First-principles data

r2SCAN+rVV10 gives Sr2FeNbO6 (strontium iron niobate) (space group C2/m) (under uniaxial strain of +2.4% in the [010] direction, other dimensions fixed) (remark: not the ground state) a net magnetic moment of 0.5 μB per atom.